Computed values

compound & symmetry & system & method & remark & ²⁷Al isotropic hyperfine coupling constant [MHz] & ²⁷Al anisotropic hyperfine constant b (A∥ = a + 2b) [MHz] \\
\hline
wurtzite AlN & P6$_{3}$mc, hexagonal & Hf substituting for Al complexed with Zn substituting for Al, charge +1, spin 1/2, about Cs symmetry, nucleus: Al with 4 N at 1.89 to 1.90 Å, 2.89 Å from the atom with the most spin & r²SCAN on HSE06 geometries & the isotropic part lacks core polarization & 5.66 & 0.38 \\
sapphire (Al$_{2}$O$_{3}$) & - & Ga substituting for Al complexed with the Al vacancy, charge -2, spin 1/2, about C1 symmetry, nucleus: Al with 6 O at 1.83 to 2.00 Å, 2.0 Å from the atom with the most spin & r²SCAN on HSE06 geometries & the isotropic part lacks core polarization & -11.5 & 0.71 \\
HfO$_{4}$Zr & Pc, monoclinic & Al substituting for Zr complexed with N substituting for O, polar orthorhombic phase, Hf and Zr in alternate (001) planes, charge +1, spin 1/2, on the O site with 1 Hf and 2 Zr at a mean 2.11 Å, about C1 symmetry, nucleus: Al with 4 O at 1.81 to 2.01 Å and 1 N at 1.93 Å, part of the defect, 1.93 Å from the atom with the most spin & r²SCAN on HSE06 geometries & the isotropic part lacks core polarization & -35.5 & 0.65 \\
wurtzite GaN & - & Al substituting for Ga complexed with Mg substituting for Ga, charge 0, spin 1/2, about C1 symmetry, nucleus: Al with 4 N at 1.85 to 1.91 Å, part of the defect, 3.8 Å from the atom with the most spin & r²SCAN on HSE06 geometries & may not be the lowest state of this charge; not fully relaxed; the cell is far too small for this state; the isotropic part lacks core polarization & -3.24 & 0.08 \\